DFT results

crystal & symmetry & case & theory & remark & surface energy [J/m²] \\
\hline
orthorhombic ordered Mg$_{0.5}$Cd$_{0.5}$O & Pna2$_{1}$, No. 33 & (010) facet & r2SCAN & - & 1.24 \\
Y2ZnO4 & C2/m & (001) surface & r2SCAN & - & 0.85 \\
hexagonal Co$_{6}$Si$_{2}$B & P$\bar{6}$2m, No. 189 & (20$\bar{2}$1) facet & r2SCAN & - & 2.35 \\
SrRuO4 & I41/a & (114) surface & r2SCAN & perhaps lowered by a distortion & 0.52 \\
cubic K$_{3}$SbSe$_{3}$ & P2$_{1}$3, No. 198 & (211) facet & r²SCAN+rVV10 & - & 0.38 \\
trigonal Mg$_{2}$ZnO$_{3}$ & P$\bar{3}$m1, No. 164 & (10$\bar{1}$2) facet & r2SCAN & - & 1.00 \\
monoclinic Ti$_{9}$GeO$_{20}$ & C2/m, No. 12 & (10$\bar{1}$) facet & r2SCAN & - & 0.62 \\
Zr4C2O & C2/m & (100) surface & r2SCAN & - & 1.77 \\
hexagonal DyMgPd & P$\bar{6}$2m, No. 189 & (11$\bar{2}$1) facet & r2SCAN & - & 1.09 \\
hexagonal Ni$_{2}$Si$_{3}$ & P6$_{3}$/mmc, No. 194 & (10$\bar{1}$3) facet, spin-unpolarized & r2SCAN & - & 1.59 \\
monoclinic Ag$_{5}$Ga & C2/m, No. 12 & (100) facet & r2SCAN & - & 0.87 \\
rhombohedral AuSiP & R3m, No. 160 & (10$\bar{1}$1) facet & r²SCAN+rVV10 & may be polar & 1.29 \\
tetragonal magnesium orthotitanate & - & (110) facet & r2SCAN & - & 1.24 \\
cubic Ni$_{4}$TiGeO$_{8}$ & F$\bar{4}$3m, No. 216 & (210) facet & r²SCAN+U & - & 1.71 \\
monoclinic SbTeSe$_{3}$ & P2$_{1}$/m, No. 11 & (10$\bar{1}$) facet & r²SCAN+rVV10 & perhaps lowered by a distortion & 0.21 \\
hexagonal Mg$_{6}$NiTe$_{2}$ & P$\bar{6}$2m, No. 189 & (11$\bar{2}$0) facet & r²SCAN+rVV10 & - & 0.51 \\
Mn7Ni9 & I4/mmm & (101) surface & r2SCAN & - & 2.34 \\
tetragonal CuGaSnS$_{4}$ & I$\bar{4}$, No. 82 & (123) facet & r2SCAN & may be polar & 0.63 \\
rhombohedral Mg$_{3}$Ir$_{2}$In$_{2}$ & R$\bar{3}$m, No. 166 & (01$\bar{1}$5) facet & r2SCAN & - & 1.12 \\
La2Pt4Cu3 & Cmce & (041) surface & r2SCAN & - & 1.22 \\
orthorhombic cadmium orthogermanate & Pnma, No. 62 & (210) facet & r2SCAN & - & 0.55 \\
orthorhombic Y$_{4}$MgAg$_{3}$ & Pmmm, No. 47 & (112) facet & r2SCAN & - & 1.06 \\
orthorhombic Nd$_{2}$Pt$_{8}$Si & Amm2, No. 38 & (160) facet & r2SCAN & - & 1.64 \\
tetragonal Fe$_{2}$Pt$_{3}$Al & P4/mmm, No. 123 & (101) facet & r2SCAN & - & 1.97 \\